crystal  symmetry  case  method  remark  result
clean Si(001)-(2×1) under −1.5% biaxial strain  -  reaction As (second layer) + Si (top layer) → As (top layer) + Si (second layer) (direct exchange between the top two layers; the two bonded atoms swap places directly, with no adatom or vacancy to help), cell cross-section 2.29 nm² parallel to the surface  r²SCAN+rVV10  not checked against measurements  reaction energy ΔE -1.05 eV
non-crystalline In–Ga–Zn oxide with [In]:[Ga]:[Zn] = 2:1:1  -  Zn atom (bonded to 4 O; 3.05 Å from the defect) (the lower in coupling of 2 such) at an O vacancy holding two H (charge 0; as two H on metals; the missing O was bonded to 2 Ga and 1 Zn; nearest metals Ga at 1.9 Å, Zn at 1.9 Å, Ga at 2.2 Å, Ga at 2.8 Å and In at 3.6 Å)  HSE06 on r²SCAN geometries  such values missed their lab check; a learned potential made the glass; includes a lasting rearrangement of the glass; the sign means little, as η is near 1  C_Q(⁶⁷Zn) -27.7 MHz
scandium-doped wurtzite GaN (41.7% of cation sites)  -  (0001) film, +2% biaxial strain, one Ga28Sc20N48 SQS, lowest-barrier unconstrained switching path found, 48 f.u.  HSE06 on r²SCAN+rVV10 geometries  -  computed E_g (at the transition state) 3.2 eV
a-InGaZnO4 cooled at a rate of 3 × 10¹² K/s  -  O atom (bonded to 1 In, 1 Ga and 1 Zn; 3.97 Å from the defect) at an O vacancy holding one H (charge +1; as H on metal; the missing O was bonded to 2 In and 1 Zn; nearest metals Zn at 2.1 Å, In at 2.1 Å, In at 2.1 Å, Ga at 3.0 Å and Zn at 3.5 Å)  HSE06 on r²SCAN geometries  such values missed their lab check; a learned potential made the glass  electric quadrupole coupling constant C_Q of the O-17 nucleus 4.53 MHz
bare W(110)  -  surface W atom (bonded to 10 W, and to Mo of the adsorbate; level with the adsorbate-free surface's top heavy atom) beside the adsorbed product of the step MoO2Cl2 → MoO2Cl* + Cl*, coverage 0.88 per nm²  PBEsol ΔSCF on r²SCAN+rVV10 geometries  its lab check passed, but had no case like this; the product may have lower forms  BE(W 4f7/2) relative to the Fermi edge with single-line experimental calibration 30.93 eV; W 4f7/2 chemical shift referenced to the substrate's own W 4f7/2 line -0.46 eV
amorphous Ga-Zn mixed oxide with a molar Ga-to-Zn ratio of 1:5  -  O atom (bonded to 1 Ga and 2 Zn at 1.87 to 1.96 Å), pristine structure from quench run 1  r²SCAN  such values missed their lab check; a learned potential made the glass  electric quadrupole coupling constant C_Q of the O-17 nucleus 3.32 MHz; η_Q 0.22
monoclinic hafnium zirconate (HfZrO4)  Pc  point defect N(O), polar orthorhombic phase, Hf and Zr in alternate (001) planes, charge +2, spin 1/2, on the O site with 2 Hf and 1 Zr at a mean 2.11 Å, about C1 symmetry, nucleus: N with 1 O at 1.38 Å, 1 Hf at 2.10 Å and 1 Zr at 2.22 Å, part of the defect and with the most spin  HSE06  -  p-projected spin magnetization within the atom's PAW sphere 0.506 electrons
isolated neutral Nb–Ru atom pair  -  state: lowest found, energy reference: free atoms  scalar-relativistic LDA  not checked against measurements  potential energy of interaction with the atoms 0.3 Å apart 10681.5 eV; potential energy of interaction with the atoms 0.35 Å apart 7279.9 eV; potential energy of interaction with the atoms 0.4 Å apart 5136.4 eV; potential energy of interaction with the atoms 0.45 Å apart 3601.2 eV; potential energy of interaction with the atoms 0.5 Å apart 2599.4 eV; potential energy of interaction with the atoms 0.6 Å apart 1465.5 eV